Calculated properties

OH-terminated amorphous HfO$_2$ (6.7 OH nm⁻²), reaction C6H11* + H2 → C6H12 + H* at a full inhibitor layer of 3-hexyne (bound by hexyne + H* → C6H11*; 2.5 per nm²), 1.19 nm² supercell by r2SCAN+rVV10 (remark: one patch of a glass that a learned potential made) -> minimum possible magnitude of the transition state's imaginary frequency 854 cm^-1
amorphous-phase InGaZnO$_4$ with a clean, unfunctionalized surface, etch step CF3I(g) → CF3 (on 1 O) + I (on 2 Zn) (CF3I breaking its C-I bond), 1.16 nm² surface cell by r2SCAN+rVV10 (remark: one patch of a glass that a learned potential made; so low a frequency is only rough) -> lower-bound value of the transition structure's imaginary frequency 195 cm^-1
(101) surface of α-cristobalite SiO$_2$ with a single-silanol density of 4.9 nm⁻², etch step (*O)2SiF2 + CF4(g) → (*O)SiF3 + *OCF3 (CF4 breaking the Si-O back bond; once the site has reacted with 1 HF), 1.63 nm² surface cell by r2SCAN+rVV10 (remark: so low a frequency is only rough) -> lower-bound value of the transition structure's imaginary frequency 194 cm^-1
Si(111), with one H on each top Si atom, etch step (*Si)2SiF2 + HF(g) + H2O(g) → (*Si)SiF3 + *SiH + H2O(g) (HF breaking the Si-Si back bond, with H2O as the proton's relay; once the site has reacted with 1 HF), 1.15 nm² cell by r2SCAN+rVV10 -> lower bound for the TS imaginary mode (magnitude) 1002 cm^-1
Si0.5Ge0.5(100)-(2×1), with one H on each dimer atom, etch step (*Ge)(*GeH)(*Si)SiF + HF(g) + H2O(g) → (*Ge)(*Si)SiF2 + *GeH2 + H2O(g) (HF breaking the Si-Ge dimer bond, with H2O as the proton's relay), at a site where one Si atom starts bonded to F at 1.61, Si at 2.36, Ge at 2.39, Ge at 2.45 Å, 1.22 nm² cell by r2SCAN+rVV10 (remark: one random arrangement of the alloy; the saddle covers only a later part of the step) -> lower bound for the TS imaginary mode (magnitude) 311 cm^-1
Ge(100)-(2×1), with one OH and one H on each dimer, and every OH on the same side of the row, etch step (*Ge)2(*GeH)Ge(OH) + HCl(g) → (*Ge)2(*GeH)GeCl + H2O(g) (HCl replacing OH), at the Ge that starts bonded to O at 1.80, Ge at 2.44, Ge at 2.45 and Ge at 2.52 Å, whose 1.80 Å bond breaks, 1.28 nm² cell by r2SCAN+rVV10 (remark: the saddle covers only a later part of the step; so low a frequency is only rough) -> lower-bound value of the transition structure's imaginary frequency 77 cm^-1
(0001) surface of β-Si$_3$N$_4$ with 6.0 OH and 6.0 NH groups per square nanometre, reaction N-H* + Mo(NMe2)4 → N-Mo(NMe2)3* + HNMe2 (Mo(NMe2)4 = tetrakis(dimethylamido)molybdenum), 1.50 nm² supercell by r2SCAN+rVV10 (remark: an unconfirmed saddle; its electronic state is in doubt; the slab has a lower form) -> minimum possible magnitude of the transition state's imaginary frequency 38 cm^-1
OH-terminated amorphous Al$_2$O$_3$ (7.2 OH nm⁻²), reaction C4H10O3P* + H* → BuPO3H2 at a full inhibitor layer of butylphosphonic acid (bound by BuPO3H2 + OH* → PC4H10O3* + H2O; 5.4 per nm²), 1.11 nm² supercell by r2SCAN+rVV10 (remark: one patch of a glass that a learned potential made; the slab has a lower form) -> minimum possible magnitude of the transition state's imaginary frequency 1123 cm^-1, ΔZPE‡ -0.06 eV